intermetallic V6Rh12Zn (R-3) by DFT-r2SCAN → ε_2^inter(0.5 eV) 143, ε_2^inter(0.75 eV) 95, ε_2^inter(1 eV) 73, ε_2^inter(1.25 eV) 62, ε_2^inter(1.5 eV) 59, ε_2^inter(2 eV) 48
Hf3Zr3GaBi2 (P-62m) by DFT-r2SCAN → heat of formation -0.48 eV atom⁻¹
intermetallic Hf2MoGa (P4/mmm) by DFT-r2SCAN → magnitude of e²qQ/h at the Mo site 2.72 MHz, highest nuclear quadrupole resonance frequency of molybdenum 0.817 MHz, electric field gradient (EFG) V_zz at gallium nuclei 0.44 ×10²¹ V/m², Ga quadrupolar asymmetry parameter η_Q 0.00, magnitude of e²qQ/h at the Ga site 1.81 MHz, highest nuclear quadrupole resonance frequency of gallium 0.904 MHz
K3NiBrF6 (P4/mbm) by r²SCAN+U → distance to the convex hull 165 meV per atom, calculated density 3.03 g/cm³